We ran HSE06 hybrid DFT on orthorhombic zinc germanium dinitride [Pna2<sub>1</sub>] and found that its HSE06 lattice thermal conductivity in the a direction at 300 K from the phonon BTE is 61.46 W m-1 K-1, its κ<sub>L</sub> along b at 300 K (BTE, HSE06) is 63.43 W m-1 K-1, its c-axis lattice thermal conductivity at 300 K from the Boltzmann transport equation with HSE06 is 66.43 W m-1 K-1, its phonon mean free path at 50% cumulative lattice thermal conductivity at 300 K (BTE, HSE06) is 445.3 nm, its directionally averaged lattice thermal conductivity κ<sub>L</sub> of the isotopically pure crystal at 300 K from the HSE06 phonon BTE is 68.78 W m-1 K-1 and its Γ<sub>4ph</sub>/Γ<sub>total</sub> of heat-carrying modes (300 K, BTE, HSE06) is 3.2 %.

We ran HSE06 hybrid DFT on CuIn<sub>2</sub>PS<sub>2</sub> [I-4m2] and found that its HSE06 lattice thermal conductivity in the a direction at 300 K from the phonon BTE is 8.94 W m-1 K-1, its κ<sub>L</sub> along b at 300 K (BTE, HSE06) is 8.94 W m-1 K-1, its c-axis lattice thermal conductivity at 300 K from the Boltzmann transport equation with HSE06 is 7.30 W m-1 K-1, its phonon mean free path at 50% cumulative lattice thermal conductivity at 300 K (BTE, HSE06) is 228.6 nm, its directionally averaged lattice thermal conductivity κ<sub>L</sub> of the isotopically pure crystal at 300 K from the HSE06 phonon BTE is 8.42 W m-1 K-1 and its Γ<sub>4ph</sub>/Γ<sub>total</sub> of heat-carrying modes (300 K, BTE, HSE06) is 20.3 %.